LaRhGe in Pmmn, no. 59, no spin / r2SCAN+rVV10 / formation energy -0.95 eV atom⁻¹
CaNi3Zn2 in P6/mmm / r²SCAN / formation energy -0.25 eV atom⁻¹
RbPaO3 in R-3, no. 148 / r²SCAN / formation energy -3.29 eV atom⁻¹
Th2TlC2Te2 in C2/m / r²SCAN / formation energy -0.83 eV atom⁻¹
strontium disulfide in C2/c, no. 15 / r²SCAN / formation energy -1.62 eV atom⁻¹
Eu2NiRhI in P-6m2, no. 187 / r2SCAN+rVV10 / formation energy -0.85 eV atom⁻¹
YNiB4 in Cmmm, no. 65 / r²SCAN / formation energy -0.57 eV atom⁻¹
Ta3WC4 in Pm-3m / r²SCAN / formation energy -0.44 eV atom⁻¹